{"formula": "a-InGaZnO4 (low density, 5.24 g/cc)", "case": "O atom (bonded to 2 In and 2 Zn; 3.35 Å from the defect) at an O vacancy holding one H (charge -1; as H on metal; the missing O was bonded to 1 In, 1 Ga and 1 Zn; nearest metals Ga at 1.7 Å, Zn at 1.9 Å, Zn at 2.9 Å, In at 3.2 Å and In at 3.6 Å)", "xc": "HSE06 on r2SCAN geometries", "remark": "such values missed their lab check; a learned potential made the glass; it may ionize in a larger cell; metals trap two of the electrons, and in HSE06 such forms are almost never as stable as charge +1", "oxygen-17 quadrupolar coupling C_Q [MHz]": -3.33}